Q: What does r2SCAN+rVV10 give for the interface between Al (001) and ZrC (001) (rock salt structure) (remark: this method failed its lab check)?
A: The interfacial cleavage energy is 2.21 J m-2, the effective work of adhesion min(W_sep, 2γ_metal) is 2.21 J m-2 and the Young contact angle θY is 32 degrees.

Task: estimate the r2SCAN with HSE06 band edges result for a PtSn₄/ZnO (101̄0) Schottky contact (remark: this method failed its lab check).
Answer: electron injection barrier -0.09 eV and hole injection barrier 2.59 eV

Q: What does r2SCAN+rVV10 with HSE06 band edges give for the hexagonal BeO (112̄0)/cubic InSb (110) heterojunction?
A: The valence band step from InSb to BeO is -4.01 eV and the conduction band step from InSb to BeO is 5.49 eV.

Q: What does r2SCAN+rVV10 give for orthorhombic AlGaN₂ (010) [wurtzite (10-10)] on cubic Sc₂O₃ (100)?
A: The work of separation (WoS) is 1.40 J m-2, the shortest film–substrate distance is 1.90 Å and the interfacial dipole shift is 1.56 eV.

Q: What does r2SCAN+rVV10 give for the cubic AlAs (110)/tetragonal AgInS₂ (110) heterojunction (remark: not checked against measurements)?
A: The valence band step from AgInS₂ to AlAs is 0.30 eV and the conduction band step from AgInS₂ to AlAs is 1.18 eV.

Q: What does r2SCAN+rVV10 give for body-centered cubic Na (110) on orthorhombic Zn₂SnO₄ (010) [spinel (110)] (remark: this method failed a lab check: work of separation)?
A: The work of separation (WoS) is 2.33 J m-2.

Q: What does r2SCAN+rVV10 with HSE06 band edges give for the In2Se3-tet/Mo₀.₅W₀.₅Te₂ vdW heterojunction (remark: this method failed a lab check: barrier for holes)?
A: The valence band step from In₂Se₃-tet to Mo₀.₅W₀.₅Te₂ is 0.549 eV.

Q: What does HSE06 with spin–orbit coupling give for the Hg₀.₁₂₅Zn₀.₈₇₅Se/Hg₀.₆₂₅Zn₀.₃₇₅S heterojunction, strained to GaAs (001)?
A: The conduction band step from Hg₀.₁₂₅Zn₀.₈₇₅Se to Hg₀.₆₂₅Zn₀.₃₇₅S is -0.912 eV, the valence band step from Hg₀.₆₂₅Zn₀.₃₇₅S to Hg₀.₁₂₅Zn₀.₈₇₅Se is 0.280 eV, the theoretical bandgap of Hg₀.₁₂₅Zn₀.₈₇₅Se is 1.847 eV and the theoretical bandgap of Hg₀.₆₂₅Zn₀.₃₇₅S is 1.215 eV.

Task: estimate the r2SCAN+rVV10 with HSE06 band edges result for the cubic MgPd (100)/6H SiC (101̄0) interface (remark: this method failed a lab check: a barrier's change between two metals on one substrate).
Answer: electron injection barrier 1.52 eV and hole injection barrier 1.40 eV

Q: What does r2SCAN+rVV10 give for monolayer MoSe₂ in contact with Tl (101̄0)?
A: The unrelaxed separation energy per unit area is 0.417 J m-2, the out-of-plane spacing between the 2D layer and the electrode is 3.029 Å, the WF of the contact is 3.670 eV and the vacuum level shift on adding the 2D layer is 0.555 eV.

Q: What does HSE06 with spin–orbit coupling give for GaAs/Ge0.96875Sn0.03125 on GaAs(110) (remark: this method failed a lab check: barrier for electrons)?
A: The conduction band step from GaAs to Ge₀.₉₆₈₇₅Sn₀.₀₃₁₂₅ is -0.075 eV.

Q: What does r2SCAN with HSE06 band edges give for a CaSi/InGaP₂ (110) Schottky contact (remark: this method failed a lab check: a barrier's change between two contacts on one III–V crystal; this method failed a lab check: a barrier's change between two nitrides or other such compounds on Si or Ge)?
A: The electron injection barrier is 0.48 eV and the hole injection barrier is 1.25 eV.